| formula | symmetry | functional | result |
|---|---|---|---|
| Sc2CrMn3 | P63/mmc | r²SCAN | mean net atomic charge of Sc from Bader analysis 1.42 e; mean net atomic charge of Cr from Bader analysis -0.54 e; mean net atomic charge of Mn from Bader analysis -0.77 e |
| Co14NiPd | Amm2 | r²SCAN | mean net atomic charge of Co from Bader analysis 0.05 e; mean net atomic charge of Ni from Bader analysis -0.11 e; mean net atomic charge of Pd from Bader analysis -0.55 e |
| MnIn2F8 | C2/m | r2SCAN+U | mean net atomic charge of Mn from Bader analysis 1.69 e; mean net atomic charge of In from Bader analysis 2.23 e; mean net atomic charge of F from Bader analysis -0.77 e |
| La4AgGeO | Cmcm | r²SCAN | mean net atomic charge of La from Bader analysis 1.32 e; mean net atomic charge of Ag from Bader analysis -1.83 e; mean net atomic charge of Ge from Bader analysis -2.01 e; mean net atomic charge of O from Bader analysis -1.45 e |
| TlCuMnCl5 | C2/c | r2SCAN+U+rVV10 | mean net atomic charge of Tl from Bader analysis 0.78 e; mean net atomic charge of Cu from Bader analysis 0.97 e; mean net atomic charge of Mn from Bader analysis 1.49 e; mean net atomic charge of Cl from Bader analysis -0.65 e |
| FrNiVF6 | Imma | r2SCAN+U | mean net atomic charge of Fr from Bader analysis 0.96 e; mean net atomic charge of Ni from Bader analysis 1.52 e; mean net atomic charge of V from Bader analysis 2.13 e; mean net atomic charge of F from Bader analysis -0.77 e |
| Rb2LiNp2S6 | C2/m | r2SCAN+rVV10 | mean net atomic charge of Rb from Bader analysis 0.82 e; mean net atomic charge of Li from Bader analysis 0.91 e; mean net atomic charge of Np from Bader analysis 2.04 e; mean net atomic charge of S from Bader analysis -1.11 e |
| CaPdSb2 | Cmcm | r2SCAN+rVV10 | mean net atomic charge of Ca from Bader analysis 1.44 e; mean net atomic charge of Pd from Bader analysis -0.73 e; mean net atomic charge of Sb from Bader analysis -0.36 e |
| Sc4Mo2C3S3 | C2/c | r²SCAN | mean net atomic charge of Sc from Bader analysis 1.71 e; mean net atomic charge of Mo from Bader analysis 1.25 e; mean net atomic charge of C from Bader analysis -1.83 e; mean net atomic charge of S from Bader analysis -1.28 e |
| NH4Ti(C2O4)2·2H2O | P6422 | r2SCAN+U+rVV10 | mean net atomic charge of N from Bader analysis -1.20 e; mean net atomic charge of H from Bader analysis 0.57 e; mean net atomic charge of Ti from Bader analysis 2.14 e; mean net atomic charge of C from Bader analysis 1.74 e; mean net atomic charge of O from Bader analysis -1.25 e |
| Tl2HgSnS4 | I-42m | r2SCAN+rVV10 | mean net atomic charge of Tl from Bader analysis 0.63 e; mean net atomic charge of Hg from Bader analysis 0.57 e; mean net atomic charge of Sn from Bader analysis 1.58 e; mean net atomic charge of S from Bader analysis -0.85 e |
| VW2Mo3 | Cmmm | r²SCAN | mean net atomic charge of V from Bader analysis 0.82 e; mean net atomic charge of W from Bader analysis -0.32 e; mean net atomic charge of Mo from Bader analysis -0.06 e |
| Rb2CuScBr6 | Fm-3m | r2SCAN+rVV10 | mean net atomic charge of Rb from Bader analysis 0.87 e; mean net atomic charge of Cu from Bader analysis 0.65 e; mean net atomic charge of Sc from Bader analysis 1.89 e; mean net atomic charge of Br from Bader analysis -0.71 e |
| BaPdAs | I4_1md | r2SCAN+rVV10 | mean net atomic charge of Ba from Bader analysis 1.30 e; mean net atomic charge of Pd from Bader analysis -0.51 e; mean net atomic charge of As from Bader analysis -0.79 e |
| Rb2NpTa3O12 | R-3m | r²SCAN | mean net atomic charge of Rb from Bader analysis 0.92 e; mean net atomic charge of Np from Bader analysis 2.99 e; mean net atomic charge of Ta from Bader analysis 3.06 e; mean net atomic charge of O from Bader analysis -1.17 e |
| Li3Ba2US6 | C2/m | r2SCAN+rVV10 | mean net atomic charge of Li from Bader analysis 0.90 e; mean net atomic charge of Ba from Bader analysis 1.48 e; mean net atomic charge of U from Bader analysis 2.17 e; mean net atomic charge of S from Bader analysis -1.30 e |
| double perovskite NaCa2IO6 | - | r²SCAN | mean net atomic charge of Na from Bader analysis 0.88 e; mean net atomic charge of Ca from Bader analysis 1.63 e; mean net atomic charge of I from Bader analysis 3.65 e; mean net atomic charge of O from Bader analysis -1.30 e |
| Ba7HfN6 | Pbcn | r²SCAN | mean net atomic charge of Ba from Bader analysis 1.27 e; mean net atomic charge of Hf from Bader analysis 2.12 e; mean net atomic charge of N from Bader analysis -1.84 e |
| Y4NiMn3O12 | P-1 | r2SCAN+U | mean net atomic charge of Y from Bader analysis 2.24 e; mean net atomic charge of Ni from Bader analysis 1.32 e; mean net atomic charge of Mn from Bader analysis 1.86 e; mean net atomic charge of O from Bader analysis -1.32 e |
| Ba6AsP2N | P2_1/c | r2SCAN+rVV10 | mean net atomic charge of Ba from Bader analysis 1.25 e; mean net atomic charge of As from Bader analysis -1.83 e; mean net atomic charge of P from Bader analysis -1.89 e; mean net atomic charge of N from Bader analysis -1.88 e |
| AgMgCrF6 | P-31c | r2SCAN+U | mean net atomic charge of Ag from Bader analysis 0.85 e; mean net atomic charge of Mg from Bader analysis 1.79 e; mean net atomic charge of Cr from Bader analysis 2.04 e; mean net atomic charge of F from Bader analysis -0.78 e |
| Y3Ir8In | R3m | r²SCAN | mean net atomic charge of Y from Bader analysis 1.75 e; mean net atomic charge of Ir from Bader analysis -0.75 e; mean net atomic charge of In from Bader analysis 0.75 e |
| CaCd3O4 | Cmmm | r²SCAN | mean net atomic charge of Ca from Bader analysis 1.55 e; mean net atomic charge of Cd from Bader analysis 1.23 e; mean net atomic charge of O from Bader analysis -1.31 e |
| C12H9Br2IN2Zn | P-1 | r2SCAN+rVV10 | mean net atomic charge of N from Bader analysis -1.35 e; mean net atomic charge of H from Bader analysis 0.10 e; mean net atomic charge of Zn from Bader analysis 1.10 e; mean net atomic charge of C from Bader analysis 0.15 e; mean net atomic charge of I from Bader analysis 0.14 e; mean net atomic charge of Br from Bader analysis -0.61 e |
| Y3Ni13B2 | P6/mmm | r²SCAN | mean net atomic charge of Y from Bader analysis 1.72 e; mean net atomic charge of Ni from Bader analysis -0.34 e; mean net atomic charge of B from Bader analysis -0.34 e |
| MgTa2Pt9 | P4/mmm | r²SCAN | mean net atomic charge of Mg from Bader analysis 1.65 e; mean net atomic charge of Ta from Bader analysis 1.87 e; mean net atomic charge of Pt from Bader analysis -0.60 e |
| C16H14Cl2O3 | P21 | r2SCAN+rVV10 | mean net atomic charge of C from Bader analysis 0.17 e; mean net atomic charge of H from Bader analysis 0.10 e; mean net atomic charge of O from Bader analysis -1.20 e; mean net atomic charge of Cl from Bader analysis -0.27 e |
| Rb(NH3)2Cl | Ibam | r2SCAN+rVV10 | mean net atomic charge of Rb from Bader analysis 0.87 e; mean net atomic charge of N from Bader analysis -1.18 e; mean net atomic charge of H from Bader analysis 0.38 e; mean net atomic charge of Cl from Bader analysis -0.80 e |
| KAgSiAs2 | Cmme | r2SCAN+rVV10 | mean net atomic charge of K from Bader analysis 0.83 e; mean net atomic charge of Ag from Bader analysis 0.00 e; mean net atomic charge of Si from Bader analysis 1.20 e; mean net atomic charge of As from Bader analysis -1.02 e |
| Rb2EuMgBi2 | P-4m2 | r2SCAN+rVV10 | mean net atomic charge of Rb from Bader analysis 0.72 e; mean net atomic charge of Eu from Bader analysis 1.19 e; mean net atomic charge of Mg from Bader analysis 1.33 e; mean net atomic charge of Bi from Bader analysis -1.98 e |
| Bi2CuO4 | I4/mmm | r2SCAN+U | mean net atomic charge of Bi from Bader analysis 1.95 e; mean net atomic charge of Cu from Bader analysis 1.07 e; mean net atomic charge of O from Bader analysis -1.24 e |
| Sc2CuAg | P4/mmm | r²SCAN | mean net atomic charge of Sc from Bader analysis 1.51 e; mean net atomic charge of Cu from Bader analysis -1.58 e; mean net atomic charge of Ag from Bader analysis -1.45 e |